{"compound": "RbHSO4·H2O", "space_group": "P1", "method": "rev-vdW-DF2", "theoretical density [g/cm3]": 2.63, "energy above the convex hull of competing phases [meV atom⁻¹]": 12}
{"compound": "Tc2Ti2Ba3O11", "space_group": "Cmm2", "method": "DFT-r2SCAN", "volume [Å³/atom]": 12.8}
{"compound": "Al2TiGe", "space_group": "I4/mmm", "method": "DFT-r2SCAN", "net magnetic moment μ [μB per atom]": 0.00}
{"compound": "chalcopyrite NaPN2", "space_group": "I-42d", "method": "DFT-PBE", "shear modulus of elasticity [GPa]": 86, "Young's modulus [GPa]": 211}
{"compound": "Ba2Cr5O10", "space_group": "C2/m", "method": "DFT-r2SCAN", "remark": "the magnetic order is undecided", "net magnetic moment μ [μB per atom]": 0.47}
{"compound": "PH5F2", "space_group": "P-42_1m", "method": "DFT-r2SCAN", "volume [Å³/atom]": 9.3}
{"compound": "AuMnK2Br6", "space_group": "P2_1/c", "method": "r2SCAN+U", "volume [Å³/atom]": 30.5}
{"compound": "ScLi3O3", "space_group": "Pm-3m", "method": "HSE06, on r2SCAN's cells", "pressure derivative of the HSE06 energy gap [meV per GPa]": -8.5, "derivative of the HSE06 energy gap with respect to the logarithm of the volume [eV]": 1.06}
{"compound": "Ag2Cs2Cl5", "space_group": "P4/mmm", "method": "r2SCAN+rVV10", "formation energy from the elements [eV atom⁻¹]": -1.45}
{"compound": "Be2Ga2Te4Se", "space_group": "C2", "method": "DFT-r2SCAN", "theoretical density [g/cm3]": 5.26, "energy above the convex hull of competing phases [meV atom⁻¹]": 65, "cohesive energy E_c [eV atom⁻¹]": 3.24}
{"compound": "MnCoRbS3", "space_group": "C222_1", "method": "DFT-r2SCAN", "theoretical density [g/cm3]": 3.38, "energy above the convex hull of competing phases [meV atom⁻¹]": 54, "cohesive energy E_c [eV atom⁻¹]": 3.86}
{"compound": "Nb2BaO6", "space_group": "P4/mmm", "method": "DFT-r2SCAN", "theoretical density [g/cm3]": 5.45, "energy above the convex hull of competing phases [meV atom⁻¹]": 68, "cohesive energy E_c [eV atom⁻¹]": 6.60, "measured": "Nb2BaO6 (orthorhombic): density = 5.44 g/cm³ (298 K)"}